{"formula": "gaseous HfF(OMe)3", "xc": "PBE0-D3(BJ)", "dipole moment [D]": 2.79, "energy of the highest-lying occupied molecular orbital [eV]": -7.86, "calculated H-L gap [eV]": 7.48, "ZPVE [kJ/mol]": 331.1, "S⦵(298 K) [J/(mol K)]": 489, "harmonic wavenumber of the strongest infrared band [1/cm]": 1225}
{"formula": "gaseous SnMe3(GeH3)", "case": "name: (germyl)trimethyltin", "xc": "ωB97M-V without VV10//ωB97X-D3(BJ)", "dipole moment [D]": 1.11}
{"formula": "gaseous WCl2(OH)4", "xc": "PBE0-D3(BJ)", "dipole moment [D]": 2.12, "energy of the highest-lying occupied molecular orbital [eV]": -8.40, "calculated H-L gap [eV]": 4.82, "ZPVE [kJ/mol]": 152.8, "S⦵(298 K) [J/(mol K)]": 428, "harmonic wavenumber of the strongest infrared band [1/cm]": 654}
{"formula": "gaseous Y(vinyl)Cl2", "xc": "PBE0-D3(BJ)", "dipole moment [D]": 3.33, "energy of the highest-lying occupied molecular orbital [eV]": -7.84, "calculated H-L gap [eV]": 5.62, "ZPVE [kJ/mol]": 110.1, "S⦵(298 K) [J/(mol K)]": 383, "harmonic wavenumber of the strongest infrared band [1/cm]": 380}
{"formula": "isolated neutral Co–Rh diatomic system", "case": "lowest state found, a positive value means Rh is the positive end of the dipole", "xc": "scalar-relativistic r2SCAN", "electric dipole moment at an internuclear distance of 0.3 Å [D]": -0.27, "electric dipole moment at an internuclear distance of 0.35 Å [D]": 1.94, "electric dipole moment at an internuclear distance of 0.4 Å [D]": 2.14, "electric dipole moment at an internuclear distance of 0.45 Å [D]": 2.42, "electric dipole moment at an internuclear distance of 0.5 Å [D]": 3.72, "electric dipole moment at an internuclear distance of 0.6 Å [D]": 0.97}
{"formula": "gaseous [VBr4]2", "xc": "PBE0-D3(BJ)", "remark": "a ground state's spin is unsure", "dipole moment [D]": 0.01, "energy of the highest-lying occupied molecular orbital [eV]": -7.65, "calculated H-L gap [eV]": 2.95, "ZPVE [kJ/mol]": 22.1, "S⦵(298 K) [J/(mol K)]": 631, "harmonic wavenumber of the strongest infrared band [1/cm]": 382}
{"formula": "gaseous WF5(SMe)", "case": "name: pentafluoro(methanethiolato)tungsten", "xc": "ωB97M-V without VV10//ωB97X-D3(BJ)", "dipole moment [D]": 3.48}
{"formula": "gaseous FeOF2", "case": "name: difluorooxoiron", "xc": "ωB97M-V without VV10//ωB97X-D3(BJ)", "dipole moment [D]": 0.98}
{"formula": "gaseous ScCl2(SMe)", "xc": "PBE0-D3(BJ)", "dipole moment [D]": 2.00, "energy of the highest-lying occupied molecular orbital [eV]": -7.48, "calculated H-L gap [eV]": 4.74, "ZPVE [kJ/mol]": 108.2, "S⦵(298 K) [J/(mol K)]": 393, "harmonic wavenumber of the strongest infrared band [1/cm]": 455}
{"formula": "an isolated pair of neutral Sr and La atoms", "case": "lowest electronic state found, positive if the La end is positive", "xc": "scalar-relativistic r2SCAN", "electric dipole moment at an internuclear distance of 2.4 Å [D]": 0.95, "electric dipole moment at an internuclear distance of 2.6 Å [D]": 1.87, "electric dipole moment at an internuclear distance of 2.8 Å [D]": 0.75, "electric dipole moment at an internuclear distance of 3 Å [D]": 1.56}
{"formula": "gaseous SbF3", "xc": "PBE0-D3(BJ)", "dipole moment [D]": 3.68, "energy of the highest-lying occupied molecular orbital [eV]": -9.79, "calculated H-L gap [eV]": 8.09, "ZPVE [kJ/mol]": 15.5, "S⦵(298 K) [J/(mol K)]": 303, "harmonic wavenumber of the strongest infrared band [1/cm]": 641}
{"formula": "gaseous ZnMeEt", "xc": "PBE0-D3(BJ)", "dipole moment [D]": 0.12, "energy of the highest-lying occupied molecular orbital [eV]": -6.81, "calculated H-L gap [eV]": 6.48, "ZPVE [kJ/mol]": 261.3, "S⦵(298 K) [J/(mol K)]": 348, "harmonic wavenumber of the strongest infrared band [1/cm]": 3026}
{"formula": "gaseous MoO(CH3O)F3", "xc": "ωB97X-D3(BJ)", "dipole moment [D]": 3.78}
{"formula": "gaseous Hf(CH2SiH2CH2SiH2Cl)Cl3", "xc": "ωB97X-D3(BJ)", "dipole moment [D]": 4.57}
{"formula": "isolated neutral Ga–Ag diatomic system", "case": "lowest state found, a positive value means Ag is the positive end of the dipole", "xc": "scalar-relativistic r2SCAN", "electric dipole moment at an internuclear distance of 2.2 Å [D]": -0.51}
{"formula": "gaseous Hf(OH)", "case": "name: hydroxohafnium", "xc": "ωB97M-V without VV10//ωB97X-D3(BJ)", "dipole moment [D]": 0.73}